Simulation summary

## In2BP3 (I-4m2)
hybrid DFT (HSE06) results
calculated smallest direct gap: 1.090 eV

## Zr4AuSnC2 (#187)
MACE-MPA-0 (machine-learned potential) results
remark: without LO-TO splitting
top zone-centre optical mode: 469 1/cm

## ZrNbRu2 (#123)
optB88-vdW results
V/N: 16.7 Å³/atom

## ordered Cs0.5K1.5Te (#115)
PET-MAD-S 1.6 (machine-learned potential) results
lowest zone-centre optic mode frequency (negative when imaginary): 45.28 1/cm
average κL at 300 K: 0.942 W m⁻¹ K⁻¹
in-plane (⊥ c) lattice thermal conductivity at 300 K: 1.038 W m⁻¹ K⁻¹
κL along the c axis at 300 K: 0.752 W m⁻¹ K⁻¹
Tr(κL)/3 at 300 K with zero isotopic mass variance: 0.945 W m⁻¹ K⁻¹

## Cd3AlGa2Sb3Te3 (#8)
DFT (r2SCAN) results
me*: 0.05 m0

## Sn2Cd2Se3Te (Pm), on the lattice of Zn2Cd2Se3Te
hybrid DFT (HSE06) results
remark: doubtful
calculated band gap: 0.24 eV

## MgCdZnSe2S (C2)
DFT (r2SCAN) results
mean bond length at the S site for 4-fold coordination: 2.438 Å
mean bond length at the Se site for 4-fold coordination: 2.567 Å

## MoN2 (P63/mmc), at 10 GPa
DFT (LDA) results
calculated band gap: 1.06 eV